First-principles data

| crystal | system | theory | remark | entropy change on sublimation at 298 K and 1 bar [J/(mol K)] |
|---|---|---|---|---|
| solid Zn(C8H14NO)2 (C8H14NO has SMILES CC([O-])=CC(C)=NC(C)C) | molecular crystal, space group Iba2, 4 formula units per primitive cell | rev-vdW-DF2 | this method missed its lab check on differences between like compounds; probably too high, as the crystal has no thermal expansion or disorder | 251 |
| sublimation 1/4 Mg4(OiPr)4(Me)4(s) → MgC4H10O(g) | molecular solid, P2/c, 2 f.u. per primitive cell | rev-vdW-DF2 | this method missed its lab check on differences between like compounds; probably too high, as the crystal has no thermal expansion or disorder | 226 |
| solid Cr(C6H5Cl)(CO)3 (C6H5Cl has SMILES Clc1ccccc1) | crystallizing as discrete molecules in P212121, with Z = 4 for the primitive cell | rev-vdW-DF2 | this method missed its lab check on differences between like compounds; probably too high, as the crystal has no thermal expansion or disorder | 210 |
| the sublimation HgI2(s) → HgI2(g) | layered structure, space group P42/nmc, 2 formula units per primitive cell | rev-vdW-DF2 | this method missed its lab check on differences between like compounds; probably too high, as the crystal has no thermal expansion or disorder; the volume may be wrong, to judge by measurements | 153 |
| sublimation V2(OiPr)8(s) → V2(OiPr)8(g) | crystal of discrete molecules packed in P-1, 1 f.u. in the primitive cell | rev-vdW-DF2 | this method missed its lab check on differences between like compounds; probably too high, as the crystal has no thermal expansion or disorder | 268 |